DFT results

| Crystal | Symmetry | System | Method | Remark | Result |
|---|---|---|---|---|---|
| W-Pt compound WPt2 | Immm, #71 | crystal structure from r²SCAN, cell edges a, b, c in order of increasing length | r2SCAN | - | ballistic conductance per unit area across the (001) plane 0.517 ×10¹⁵ S/m²; ballistic conductance per unit area across the (100) plane 1.21 ×10¹⁵ S/m²; ballistic conductance per unit area across the (010) plane 0.735 ×10¹⁵ S/m²; ballistic conductance per unit area across the (110) plane 1.06 ×10¹⁵ S/m²; ballistic conductance per unit area across the (101) plane 1.16 ×10¹⁵ S/m²; ballistic conductance per unit area across the (011) plane 0.696 ×10¹⁵ S/m² |
| D022 Ga3Ta | - | at the r2SCAN equilibrium geometry | r2SCAN | - | ballistic conductance per unit area across the (001) plane 0.181 ×10¹⁵ S/m²; ballistic conductance per unit area across the (100) plane 0.163 ×10¹⁵ S/m²; ballistic conductance per unit area across the (110) plane 0.160 ×10¹⁵ S/m²; ballistic conductance per unit area across the (101) plane 0.170 ×10¹⁵ S/m²; ballistic conductance per unit area across the (111) plane 0.164 ×10¹⁵ S/m² |
| Zr4Al3 | P6/mmm | - | LAK | not checked against measurements | ballistic conductance per unit area across the (0001) plane 0.470 ×10¹⁵ S/m²; ballistic conductance per unit area across the (10-10) plane 0.308 ×10¹⁵ S/m²; ballistic conductance per unit area across the (11-20) plane 0.305 ×10¹⁵ S/m²; ballistic conductance per unit area across the (10-11) plane 0.448 ×10¹⁵ S/m²; direction-averaged specific Sharvin conductance 0.406 ×10¹⁵ S/m² |
| magnesium nickel germanide (MgNiGe) | Pnma, #62 | - | PBEsol | not checked against measurements | ballistic conductance per unit area across the (001) plane 0.492 ×10¹⁵ S/m²; ballistic conductance per unit area across the (100) plane 0.417 ×10¹⁵ S/m²; ballistic conductance per unit area across the (010) plane 0.649 ×10¹⁵ S/m²; ballistic conductance per unit area across the (110) plane 0.596 ×10¹⁵ S/m²; ballistic conductance per unit area across the (101) plane 0.477 ×10¹⁵ S/m²; ballistic conductance per unit area across the (011) plane 0.630 ×10¹⁵ S/m² |
| zirconium copper silicide (Zr3Cu4Si4) | Immm, #71 | crystal structure from r²SCAN, cell edges a, b, c in order of increasing length | r2SCAN | - | ballistic conductance per unit area across the (001) plane 0.394 ×10¹⁵ S/m²; ballistic conductance per unit area across the (100) plane 0.361 ×10¹⁵ S/m²; ballistic conductance per unit area across the (010) plane 0.487 ×10¹⁵ S/m²; ballistic conductance per unit area across the (110) plane 0.398 ×10¹⁵ S/m²; ballistic conductance per unit area across the (101) plane 0.359 ×10¹⁵ S/m²; ballistic conductance per unit area across the (011) plane 0.465 ×10¹⁵ S/m² |
| La2Ir3Ge5 | Ibam | r2SCAN structure, axes c < a < b | HSE06 | - | ballistic conductance per unit area across the (111) plane 0.229 ×10¹⁵ S/m² |
| rock-salt SnP | - | - | r2SCAN | not checked against measurements | ballistic conductance per unit area across the (001) plane 0.727 ×10¹⁵ S/m²; ballistic conductance per unit area across the (110) plane 0.831 ×10¹⁵ S/m²; ballistic conductance per unit area across the (111) plane 0.875 ×10¹⁵ S/m²; direction-averaged specific Sharvin conductance 0.817 ×10¹⁵ S/m² |
| Ir2Bi2O7 pyrochlore | - | at the r2SCAN equilibrium geometry | r2SCAN + SOC | - | ballistic conductance per unit area across the (001) plane 0.215 ×10¹⁵ S/m²; ballistic conductance per unit area across the (110) plane 0.229 ×10¹⁵ S/m²; ballistic conductance per unit area across the (111) plane 0.236 ×10¹⁵ S/m² |